crystal  theory  remark  energy of the segregated solute minus that at its most stable site in bulk Cu [eV]
C diffusion within the Σ5 symmetric tilt grain boundary with (310) boundary plane and [001] tilt axis in fcc Cu  GGA-PBEsol  the same calculation in r2SCAN missed its lab check  -0.95